Calculated properties

Q: What does DFT-HSE06 give for the N–Si complex (N_{i}–Si_{Hf}) in m-hafnia (remark: shallow levels aren't counted)?
A: The highest stable charge is 5 e.